Calculated properties

Within r2SCAN meta-GGA, Ca2Pd3Sn (space group R-3m) is found to have a permittivity at 633 nm (ε1) of -10 and a permittivity at 633 nm (ε2) of 13.
Sc5Ir6Zn (space group Immm) was studied in r2SCAN meta-GGA, where its interband ε2 (3 eV) equals 8.4 and its interband ε2 (5 eV) equals 18.
TaNi4Au (space group F-43m) was studied in r2SCAN meta-GGA, where its wavelength (dip in reflectance) equals 520 nm and its reflectance (dip in reflectance) equals 51 %.
CaIn6Ga2 (space group C2/m) was studied in r2SCAN meta-GGA, where its elastic constant (C44) equals 11.4 GPa, its elastic constant (C55) equals 12.5 GPa, its elastic constant (C66) equals 18.9 GPa, its elastic constant (C15) equals -1.1 GPa, its elastic constant (C25) equals -0.6 GPa and its elastic constant (C35) equals 0.6 GPa.